Formula; Space group; Case; expt.; Method; Result
TiAuZn2; P4/mmm; -; -; HSE06; "density of states N(E) averaged over approximately E_F ± 0.2 eV 0.507 states/eV per atom; avg. Fermi velocity v_F 6.794 10⁵ m/s"
HgWF6; R-3m; -; -; r2SCAN; direction-averaged hole mass m_h (harmonic mean) 2.031 m0
WMo3S7Te; Pm; -; -; MS-B86bl; theoretical E_g (direct) 1.007 eV
Ca3La6BC2Sn3; C2/m; -; -; MS1; density of states N(E) averaged over approximately E_F ± 0.4 eV 0.436 states/eV per atom
cadmium telluride; P6422; -; "CdTe (F-43m): longitudinal speed of sound = 3.08 km/s; CdTe (cubic, F-43m): Debye temperature = 160 K; CdTe (zincblende, F-43m): Poisson's ratio = 0.41, transverse speed of sound = 1.7 km/s (300 K)"; PBEsol; "elastic stiffness coefficient c44 19.01 GPa; Hill-averaged Poisson ratio 0.337; polycrystalline P-wave velocity 3.267 km s⁻¹; v_t (polycrystal) 1.618 km s⁻¹; Debye temperature from elastic wave velocities 173.3 K"
LaCuAl; P-6m2; -; -; SevenNet-0 (machine-learned potential); formation energy from the elements -0.36 eV atom⁻¹
CuBeSe2; I-42d; [110] axis strained uniaxially by +1%; -; r2SCAN; volume 18.8 A^3/atom
Pt3Fe3Cu2; Cmmm; -; -; r2SCAN; "density of states N(E) averaged over approximately E_F ± 0.2 eV 0.517 states/eV per atom; spin polarization ratio near the Fermi energy -55.60 %; maximum local spin moment 3.317 μ_B"